Calculated properties

| Compound | System | Theory | Remark | ⟨E<sub>onset</sub>⟩ of the O K edge (mean of 5 sites coordinated to 1 In + 1 Ga + 2 Zn, σ<sub>abs</sub> = 0.25 Mb, broadening 1 eV, aligned to exp. ZnO peak) [eV] | Average O K-edge NEXAFS onset energy (4 sites each bonded to 1 In and 3 Zn, 0.25 Mb cross-section criterion, 1 eV broadening, aligned using the experimental ZnO peak) [eV] | 64-site mean of the normalised first moment M<sub>1</sub>/M<sub>0</sub> of the O K-edge XAS (528–548 eV integration window, 1 eV broadening, calibrated against the measured ZnO peak) [eV] | Lowest of 64 site-resolved oxygen K-edge absorption centroids (taken from 528 to 548 eV, spectra broadened by 1 eV and calibrated to the experimental ZnO peak) [eV] | O K-edge absorption centroid (528–548 eV, 1 eV broadening, calibrated to the measured ZnO peak, maximum over 64 sites) [eV] | 1σ scatter in the centre of gravity of the oxygen K-edge absorption among 64 sites [eV] |
|---|---|---|---|---|---|---|---|---|---|
| amorphous InGaZnO4 | O atom (of those within 4 Å) whose 1s level changes most at an O vacancy (charge 0) | LAK with a full core hole on r2SCAN geometries | such values missed their lab check; a learned potential made the glass; some sites may ionize in a larger cell; some sites include a lasting rearrangement of the glass | 531.98 | 531.57 | 538.48 | 537.88 | 538.84 | 0.21 |